Simulation summary

## wurtzite AlN, (Li$_\text{Al}$–Zn$_\text{Al}$) defect complex, charge -1, spin 1, about Cs symmetry, nucleus: Al with 4 N at 1.86 to 1.91 Å, 4.63 Å from the atom with the most spin, mean of 4 alike
PBEsol on HSE06 geometries results
remark: the isotropic part lacks core polarization
isotropic ²⁷Al HFCC: -10.7 MHz
²⁷Al dipolar hyperfine coupling b (A$_{∥}$ = a$_{iso}$ + 2b): 0.48 MHz